Computed values

## β-Ge3N4
r²SCAN results
electronic permittivity by r2SCAN: 4.77

## tetragonal KGaTe2 [I4/mcm, tetragonal]
r²SCAN results
electronic permittivity by r2SCAN: 6.60

## orthorhombic Al2O3 [Cmc21, orthorhombic]
r²SCAN results
electronic permittivity by r2SCAN: 2.44
experiment: Al2O3 (phase not stated): electronic permittivity 3.05

## monoclinic InSe [C2/m, monoclinic]
r²SCAN results
electronic permittivity by r2SCAN: 6.42
experiment: InSe (phase not stated): electronic permittivity 6.2 (in the basal plane)

## hexagonal K7P3 [P63/mmc, hexagonal]
r²SCAN results
electronic permittivity by r2SCAN: 6.02

## tetragonal LiLuO2 [I41/amd, tetragonal]
r²SCAN results
electronic permittivity by r2SCAN: 3.65

## hexagonal BiGaO3 [P63/mmc, hexagonal]
r²SCAN results
electronic permittivity by r2SCAN: 5.40

## trigonal Zn3TeS2 [P31, trigonal]
r²SCAN results
electronic permittivity by r2SCAN: 6.32

## orthorhombic Mg2NbN3 [Cmme, orthorhombic]
r²SCAN results
electronic permittivity by r2SCAN: 5.84

## bismite (Bi2O3)
r²SCAN results
electronic permittivity by r2SCAN: 5.92

## tetragonal LiAg2AsO4 [P-42c, tetragonal]
r²SCAN results
electronic permittivity by r2SCAN: 4.10